Within PET-OMat-S+D3(BJ) (machine-learned potential), GeBiTe3 (R-3) is found to have a lowest optical-branch frequency at the BZ center (negative for an imaginary mode) of 25.79 cm⁻¹.
Within GGA-PBEsol, PdFe8 (No. 139) is found to have a lowest optical-branch frequency at the BZ center (negative for an imaginary mode) of 109.4 cm⁻¹.
HfRuNiSi2 (I-4m2) was studied in PET-OMat-S (machine-learned potential), where its lowest optical-branch frequency at the BZ center (negative for an imaginary mode) equals 102.5 cm⁻¹.
SnGe3SeTe3 (No. 6) (-1.5% (001) biaxial strain, out-of-plane dimension fixed) was studied in rVV10, where its lowest optical-branch frequency at the BZ center (negative for an imaginary mode) equals 18.01 cm⁻¹.
Within r²SCAN, MgGeAs2O8 (No. 12) (with the lattice vectors of MgGeP2O8) is found to have a lowest optical-branch frequency at the BZ center (negative for an imaginary mode) of 155.3 cm⁻¹, an average high-frequency dielectric constant of 3.301 and a static refractive index n(0) averaged over directions of 1.817.
Within HSE, InAl2Sn (No. 225) is found to have a lowest optical-branch frequency at the BZ center (negative for an imaginary mode) of 88.06 cm⁻¹.
Within SevenNet-0+D3(BJ) (machine-learned potential), WSSe (No. 160) is found to have a lowest optical-branch frequency at the BZ center (negative for an imaginary mode) of 137.0 cm⁻¹.
Within r²SCAN, CdHgVO4 (No. 8) is found to have a lowest optical-branch frequency at the BZ center (negative for an imaginary mode) of 74.24 cm⁻¹.
Within optB88-vdW, ZrTi2Se6 (No. 148) (biaxially strained by +4.5% in the (0001) plane) is found to have a lowest optical-branch frequency at the BZ center (negative for an imaginary mode) of 24.15 cm⁻¹.
Within SevenNet-l3i5 (machine-learned potential), tin(IV) oxide (SnO2) (No. 61) is found to have a lowest optical-branch frequency at the BZ center (negative for an imaginary mode) of 85.79 cm⁻¹.
InTi2C (No. 160) was studied in r²SCAN, where its lowest optical-branch frequency at the BZ center (negative for an imaginary mode) equals 92.67 cm⁻¹.
Hf2MoCu (No. 123) was studied in HSE, where its lowest optical-branch frequency at the BZ center (negative for an imaginary mode) equals 68.97 cm⁻¹.
GaAl3PAs3 (Amm2) (+3% biaxial strain in the (001) plane) was studied in GGA-PBEsol, where its lowest optical-branch frequency at the BZ center (negative for an imaginary mode) equals 69.59 cm⁻¹, its lattice thermal conductivity at 300 K, averaged over x, y and z equals 32.67 W/(m·K) and its directionally averaged lattice thermal conductivity at 300 K without isotope scattering equals 33.10 W/(m·K).
Sn3Si7 (No. 119) (-1.5% [110] uniaxial strain) was studied in SevenNet-l3i5 (machine-learned potential), where its lowest optical-branch frequency at the BZ center (negative for an imaginary mode) equals 41.70 cm⁻¹.
In4Se3S2 (No. 12) was studied in r²SCAN, where its lowest optical-branch frequency at the BZ center (negative for an imaginary mode) equals 56.38 cm⁻¹.
ε-Cu3Sn (No. 59) (biaxially strained by -1.2% in the (010) plane) was studied in r²SCAN, where its lowest optical-branch frequency at the BZ center (negative for an imaginary mode) equals 95.51 cm⁻¹.
Within r²SCAN, SrAg5 (No. 216) (at a pressure of 2 GPa) is found to have a lowest optical-branch frequency at the BZ center (negative for an imaginary mode) of 54.67 cm⁻¹.
Within r²SCAN, CaNi4O8 (No. 166) (-1.5% [0001] uniaxial strain) is found to have a lowest optical-branch frequency at the BZ center (negative for an imaginary mode) of 148.5 cm⁻¹.
Within HSE06+D3, Mo2SSe2Te (No. 6) (biaxially strained by +1% in the (001) plane) is found to have a lowest optical-branch frequency at the BZ center (negative for an imaginary mode) of 106.6 cm⁻¹.
Ca2BiInS5 (No. 36) was studied in r²SCAN, where its lowest optical-branch frequency at the BZ center (negative for an imaginary mode) equals 38.84 cm⁻¹.
Within GGA-PBEsol, Pt2NiAl3 (R3m) (+1% biaxial strain in the (11-20) plane, other dimensions held) is found to have a lowest optical-branch frequency at the BZ center (negative for an imaginary mode) of 70.03 cm⁻¹.
Within LDA, NiCoO2 (No. 166) (biaxially strained by +3.6% in the (0001) plane) is found to have a lowest optical-branch frequency at the BZ center (negative for an imaginary mode) of 182.9 cm⁻¹.
TaMo3Se7Te (No. 156) was studied in rVV10, where its lowest optical-branch frequency at the BZ center (negative for an imaginary mode) equals 14.66 cm⁻¹.
AsSeCl (P3m1) (at 2 GPa) was studied in LDA, where its lowest optical-branch frequency at the BZ center (negative for an imaginary mode) equals 128.3 cm⁻¹.
Within GGA-PBEsol, LaThN2I (No. 11) is found to have a lowest optical-branch frequency at the BZ center (negative for an imaginary mode) of 39.71 cm⁻¹, an average high-frequency dielectric constant of 6.246 and a static refractive index n(0) averaged over directions of 2.499.
NaSrHgBi (No. 216) was studied in LDA, where its lowest optical-branch frequency at the BZ center (negative for an imaginary mode) equals 49.22 cm⁻¹.
Within r²SCAN, CaFe2Si2 (No. 139) (-2% [100] uniaxial strain) is found to have a lowest optical-branch frequency at the BZ center (negative for an imaginary mode) of 167.9 cm⁻¹.
Within GGA-PBEsol, Ni3PdIn4 (Im-3m) is found to have a lowest optical-branch frequency at the BZ center (negative for an imaginary mode) of 46.81 cm⁻¹.
Within r²SCAN, GaAl2P3 (No. 156) is found to have a lowest optical-branch frequency at the BZ center (negative for an imaginary mode) of 87.37 cm⁻¹, a lattice thermal conductivity at 300 K, averaged over x, y and z of 52.41 W/(m·K), an in-plane (⊥ c) lattice thermal conductivity at 300 K of 60.16 W/(m·K), a phonon thermal conductivity along the c-axis at 300 K of 36.92 W/(m·K) and a directionally averaged lattice thermal conductivity at 300 K without isotope scattering of 53.60 W/(m·K).
SnSi3 (C2/m) was studied in r²SCAN, where its lowest optical-branch frequency at the BZ center (negative for an imaginary mode) equals 65.39 cm⁻¹, its lattice thermal conductivity at 300 K, averaged over x, y and z equals 35.70 W/(m·K) and its directionally averaged lattice thermal conductivity at 300 K without isotope scattering equals 38.67 W/(m·K).
La2InSi2 (No. 71) was studied in PET-MAD-S 1.6 (machine-learned potential), where its lowest optical-branch frequency at the BZ center (negative for an imaginary mode) equals 87.73 cm⁻¹.
Within GGA-PBEsol, TiAu5 (No. 65) is found to have a lowest optical-branch frequency at the BZ center (negative for an imaginary mode) of 58.79 cm⁻¹.